According to HSE06, Fe_Zr in monoclinic zirconium dioxide (charge 0, spin 2, about C1 symmetry, nucleus: O with 1 Fe at 2.03 Å and 2 Zr at 2.08 to 2.14 Å, 2.03 Å from the atom with the most spin) (remark: the ground state is unsure) has an isotropic hyperfine interaction with the oxygen-17 nucleus of -19.3 MHz, a uniaxial hyperfine constant b of the oxygen-17 nucleus (A∥ = a + 2b) of -4.11 MHz, a ¹⁷O nuclear quadrupole coupling e²Qq/h of -2.75 MHz, a quadrupole asymmetry parameter of 0.27, a spin-up minus spin-down electron count in the atom's Voronoi cell of 0.159 electrons and a spin-up minus spin-down s occupation in the atom's PAW sphere of 0.010 electrons.